non-crystalline SiO2 with 4.1 surface OH groups per square nanometer, reaction triazole → C2H2N3* + H* (by N-H scission, opening one of the surface's Si-O bonds; triazole = 1,2,4-triazole), 10 Pa gas pressure, 1.45 nm² cell / transition-state theory on optB88-vdW//r2SCAN+rVV10 (remark: r2SCAN+rVV10 missed its lab check on sticking probabilities; one patch of a glass that a learned potential made; the slab has a lower form; with estimated vibrations) / base-10 logarithm of the unimolecular rate constant from the adsorbed state in s⁻¹ at 250 °C -3.6
OH/NH-covered β-Si3N4(0001), with 6.0 OH nm⁻² and 6.0 NH nm⁻², reaction O-H* + RuCpEt(CO)2 → O-RuEt(CO)2* + CpH (RuCpEt(CO)2 = dicarbonyl(cyclopentadienyl)(ethyl)ruthenium), 10 Pa gas pressure, 1.50 nm² cell / transition-state theory on ωB97M-V//r2SCAN+rVV10 (remark: r2SCAN+rVV10 missed its lab check on sticking probabilities; the slab has a lower form; with estimated vibrations) / base-10 logarithm of the unimolecular rate constant from the adsorbed state in s⁻¹ at 250 °C -5.4
non-crystalline Al2O3 with 7.2 surface OH groups per square nanometer, reaction [C5H7O2]* + AlMe2(OiPr) → Me* + [C5H7O2]AlMe(OiPr)* (AlMe2(OiPr) = isopropoxodimethylaluminium) at a full inhibitor layer of acetylacetone (enol) (bound by Hacac + OH* → C5H7O2* + H2O; 3.6 per nm²), 10 Pa gas pressure, 1.11 nm² cell / transition-state theory on ωB97M-V//r2SCAN+rVV10 (remark: not checked against measurements; a higher saddle may lie on the way; an unconfirmed saddle; one patch of a glass that a learned potential made; the slab has a lower form; with estimated vibrations) / base-10 logarithm of the unimolecular rate constant from the adsorbed state in s⁻¹ at 250 °C -8.7
non-crystalline HfO2 with 6.7 surface OH groups per square nanometer, reaction O-[C4H12NSi]* + HfCl4 → O-HfCl3* + [C4H12NSi]Cl at a full inhibitor layer of bis(dimethylamino)dimethylsilane (bound by SiMe2(NMe2)2 + H* → SiC4H12N* + C2H7N; 1.7 per nm²), 10 Pa gas pressure, 1.19 nm² cell / transition-state theory on rev-vdW-DF2//r2SCAN+rVV10 (remark: not checked against measurements; an unconfirmed saddle; one patch of a glass that a learned potential made; with estimated vibrations) / base-10 logarithm of the unimolecular rate constant from the adsorbed state in s⁻¹ at 250 °C -14.3
bare Ru(0001), reaction [C2F3O2]* + Ru(tmm)(CO)3 → [C2F3O2]Ru(tmm)(CO)2* + CO (Ru(tmm)(CO)3 = tricarbonyl(trimethylenemethane)ruthenium) at a full inhibitor layer of CF3COOH (bound by CF3COOH → C2O2F3* + ½ H2; 6.3 per nm²), less one molecule per cell,, 1.57 nm² cell, gas at 10 Pa / transition-state theory on optB88-vdW//r2SCAN+rVV10 (remark: not checked against measurements; a higher saddle may lie on the way; an unconfirmed saddle; with estimated vibrations) / base-10 logarithm of the unimolecular rate constant from the adsorbed state in s⁻¹ at 250 °C -11.5